SiSe [Cmc2₁, orthorhombic] / DFT (LDA) / volume: 22.8 Å³/atom
BeSnPb₂Te₄ [C2/m, monoclinic] / DFT-HSE06 / calculated band gap: 0.00 eV
Al₃Cu₂CoTiScLi [Pm, monoclinic] / PET-OMat-S (machine-learned potential) / lowest optical phonon at the zone centre (negative if imaginary): 124.4 cm⁻¹
Cu₂Mo₅ [C2/m, monoclinic] / DFT-HSE06 / calculated band gap: 0.00 eV
CuNi₄Ta₃ [Pmmm, orthorhombic] / DFT-r2SCAN / volume: 13.3 Å³/atom
Zn₄MgSSe₄ [R3m, rhombohedral], -1.5% biaxial strain in the (10-10) plane / MACE-MPA-0 (machine-learned potential) / volume: 23.3 Å³/atom
InCd₂SbO₆ [R3, rhombohedral], +0.75% uniaxial strain along [0001] / MACE-MPA-0 (machine-learned potential) / energy relative to the unstrained cell: 0.288 meV/atom / uniaxial stress, positive in tension: 0.951 GPa
In₃BP₃As [Amm2, orthorhombic] / DFT-HSE06 / calculated band gap: 0.41 eV